Within r2SCAN+rVV10, the reaction Si-O + HF → Si-F + H-O of one molecule with one Si-O bond in MgSiO3 glass (at one 1.7 Å bond picked as typical, with the attacked Si bonded to 4 O, and the leaving O to 2 Si and 1 Mg at angles of 110° and 111° to the bond, before the molecule comes) (remark: a learned potential made the glass) is found to have a Bader charge of the attacked Si of 3.22 e and a Bader charge of the leaving O of -1.67 e.
Within DLPNO-CCSD(T)/CBS//B3LYP-D4 plus ωB97M-V/SMD solvation, the Si–F bond-breaking reaction of Si(SiH3)3–F, a cluster model for Si following halogen-based etching, with OH⁻(aq) (2 extra explicit H2O, [etchant] = 1 M, associative pathway) (remark: this method missed its lab check; the change with temperature is unreliable; rough, as its top isn't a saddle) is found to have a log10 of the Eyring rate per bond in s⁻¹ (80 °C, 1 mol/L of etchant) of 6.1.
W2NiB2 (No. 71) (r2SCAN-optimized geometry with lattice parameters a < b < c) was studied in PBEsol + Boltzmann transport with a constant relaxation time (remark: the same calculation in r2SCAN missed its lab check on Hall coefficients for a constant mean free path), where its ordinary weak-field Hall coefficient at 295 K (negative if electron-like) (field along a) equals 9.61 ×10⁻¹⁰ m³/C, its ordinary weak-field Hall coefficient at 295 K (negative if electron-like) (field along b) equals -4.93 ×10⁻¹⁰ m³/C, its ordinary weak-field Hall coefficient at 295 K (negative if electron-like) (field along c) equals 5.12 ×10⁻¹⁰ m³/C and its ordinary weak-field Hall coefficient at 295 K (negative if electron-like) (averaged over directions) equals 3.26 ×10⁻¹⁰ m³/C.
A Li interstitial in monoclinic arsenic(III) telluride was studied in DD-RSH-CAM, where its distance from the Li atom to its nearest neighbour, As (charge +1) equals 2.66 Å.
Within r2SCAN on r2SCAN+rVV10 geometries, a surface Ir atom (bonded to H and 9 Ir; level with the adsorbate-free surface's top heavy atom; one of 2 alike) beside reacted SiH3Cl (split into ClSi (on Ir) and 3 × H (on Ir)) on clean Ir(111) (adsorption density 0.98 nm⁻²) (remark: other products may be lower) is found to have a Bader charge of Ir (ground state) of -0.03 e and a Bader charge of Ir (with the core hole, counting its charge) of -0.18 e.
An N atom (bonded to 3 Si at 1.69 to 1.78 Å; 0.0 Å from the defect's centre; 0.2 Å into the Si from the interface) at an N dangling bond (backed by two Si) (charge +1; 0.2 Å into the Si from the interface) in a stack of N-incorporated SiO2 on Si(110) was studied in HSE06 (remark: one small model of the interface; the defect has rebonded away from its first site), where its intrinsic-atomic-orbital (IAO) charge of N (ground state) equals -1.06 e.
A C atom (bonded to 2 H at 1.08 to 1.10 Å and 2 Si at 1.94 to 1.98 Å; bonded to the added H; 0.7 Å into the amorphous SiO2 from the interface at the Si face (0001) of 4H-SiC) at interstitial H (charge +1; 1.6 Å into the amorphous SiO2 from the interface at the Si face (0001) of 4H-SiC) in a stack of nitrogen-containing SiO2 on the ±(0001) surfaces of 4H-SiC was studied in HSE06 (remark: one small model of the interface), where its intrinsic-atomic-orbital (IAO) charge of C (ground state) equals -0.79 e.
Within HSE06 on r2SCAN geometries, an In atom (bonded to 6 O at 2.05 to 2.59 Å) in amorphous indium gallium oxide with an atomic In:Ga ratio of 2:1 (quenched, defect-free, sample ID 2) (remark: such values missed their lab check, which had only other elements; a learned potential made the glass) is found to have a quadrupole coupling C_Q of ¹¹⁵In of -204 MHz.
CH* → C* + H* on W(110) was studied in optB88-vdW//rev-vdW-DF2 (remark: not checked against measurements), where its reaction energy (each species adsorbed separately) equals 0.17 eV.
A surface Co atom (bonded to H and 9 Co, and to Si of the adsorbate; 0.1 Å above the adsorbate-free surface's top heavy atom; one of 3 alike) beside reacted SiH3(NiPr2) (split into C6H15NSi (on Co) and 2 × H (on Co)) on bare Co(0001) (coverage 1.19 per nm²) was studied in RPBE ΔSCF on r2SCAN+rVV10 geometries (remark: its lab check passed, but had no case like this; other products may be lower; about the mean of a spin-split line), where its core-level Co 2p3/2 binding-energy shift (relative to the substrate's own line) equals 0.00 eV.
Within r²SCAN, InP (F-43m) with Ge replacing 3.7% of the P atoms (7.3×10²⁰ cm⁻³) (periodic doping, neutral charge state, lattice vectors held at pristine r2SCAN+rVV10 values, SOC off) (remark: the same calculation in HSE06 missed its lab check) is found to have a rise of the absorption edge of 0.183 eV.
Y/Ti co-doped o-HfO2 (nonpolar Pbcn, 6.25 cation% Y, 3.12 cation% Ti, 1.56% of O sites vacant for charge compensation) (cell and ions relaxed to zero stress, single Hf29Y2TiO63 SQS cell) was studied in r2SCAN+rVV10, where its mean Bader charge of Y equals 2.26 e, its mean Bader charge of Hf equals 2.73 e, its mean Bader charge of Ti equals 2.30 e and its mean Bader charge of O equals -1.37 e.